{"compound": "cubic Cu1 Ni2 Se4", "space_group": "Fd-3m", "method": "DFT-r2SCAN", "volume [Å³ per atom]": 18.3}
{"compound": "trigonal F6 Li1 Ti1 Tl1", "space_group": "P312", "method": "DFT-r2SCAN", "volume [Å³ per atom]": 15.8}